Calculated properties

According to PBEsol+SOC, the (100) face of Pu2Pd2In (space group P4/mbm) (7.4 Å slab) (remark: not the ground state) has a magnetic moment of 2.05 μB/atom.

At the GGA-PBEsol level, a thin film exposing the (001) face of CoNi2 (≈12-Å-thick layer, film plane {111} in the underlying cubic frame, outermost Ni exchanged for Cu) shows a magnetic moment of 0.84 μB/atom.

At the HSE level, the (100) face of YTiGe (space group I4/mmm) (8.0 Å slab) shows a magnetic moment of 0.66 μB/atom.

According to GGA-PBEsol, the (001) face of Co4Ni (space group Immm) (6.1 Å slab) has a magnetic moment of 1.49 μB/atom.